We ran DFT (r2SCAN) on Mg substituting for Bi in La2BiO2 in I4/mmm (20% Mg) and found that its a-axis length is 4.115 Å, its cell parameter along the c axis is 13.93 Å, its average of the 20 shortest interatomic distances from the doping site is 3.880 Å and its change in cell volume per atom is -0.358 %.
When HfZrTa2Se8 in C2/m is calculated with DFT (r2SCAN), the electronic DOS in a window of about ±0.4 eV centered on the Fermi energy is 0.364 states/eV per atom.
We ran rev-vdW-DF2 on AsNi$_{5}$Te$_{2}$ in Fmmm and found that its electronic DOS in a window of about ±0.4 eV centered on the Fermi energy is 0.768 states/eV per atom.
We ran AM05 on a neutral Ni-on-La antisite in MgLa2Ni4Ge3 in P-4m2 (30-atom cell) and found that its electronic DOS in a window of about ±0.4 eV centered on the Fermi energy is 0.708 states/eV per atom.
When the (100) surface of V10Mo in C2/m (10.6 Å film) is calculated with DFT-PBEsol, the work function is 3.73 eV.
We ran hybrid DFT (HSE06) on a neutral P vacancy (site 2 of 2) in Al$_{7}$As$_{3}$P$_{2}$Sb$_{2}$ in R3m (56-atom host supercell) and found that its calculated energy separation between the highest filled and lowest empty states is 0.000 eV.
When HfZr2TiN2 in Amm2 is calculated with DFT-PBEsol, the electronic DOS in a window of about ±0.2 eV centered on the Fermi energy is 0.507 states/eV per atom.
We ran PET-MAD-S 1.6 (machine-learned potential) on the (110) surface of Pd2GeSi in P4mm (4.8 Å film) and found that its specific surface energy is 0.73 J/m2.
We ran hybrid DFT (HSE06) on the (010) surface plane of Pb$_{5}$SnTe$_{6}$ in C2/m (13.6 Å thick film) and found that its calculated minimum direct band gap is 1.192 eV.
We ran MS-B86bl on a (110) film of RhCo (about 9 Å thick ({100} on the underlying cubic axes)) (remark: doubtful) and found that its work function is 4.64 eV.
When a freestanding sheet of At$_{2}$Cd in R$\bar{3}$m (1 monolayer) is calculated with r²SCAN+rVV10, the harmonic mean of the directional hole effective masses is 0.580 m₀.
We ran DFT-PBEsol on Hf4CuZn3 in P4/mmm and found that its electronic DOS in a window of about ±0.2 eV centered on the Fermi energy is 0.780 states/eV per atom, its Hill shear modulus is 39.64 GPa, its Young's modulus E in the Hill approximation is 108.0 GPa, its elastic modulus C$_{11}$ is 154.1 GPa, its elastic modulus C$_{12}$ is 115.1 GPa and its elastic modulus C$_{13}$ is 120.4 GPa.